{"formula": "amorphous form of InGaZnO4", "case": "O atom (bonded to 2 In and 2 Zn; 3.57 Å from the defect) at an O vacancy holding one H (charge +1; as H on metal; the missing O was bonded to 3 In and 1 Zn; nearest metals Zn at 1.8 Å, In at 2.1 Å, In at 2.4 Å, In at 2.5 Å and Ga at 3.6 Å)", "xc": "r2SCAN", "remark": "not checked against measurements; a learned potential made the glass; without the cell's charged background, about 0.2 eV higher per unit of positive charge; with the core hole its sign may differ", "initial-state contribution to the O 1s binding energy shift from the average over O atoms in the defect-free film [eV]": 0.68, "initial-state O 1s core-level binding energy shift relative to the same atom in the defect-free structure [eV]": 0.09}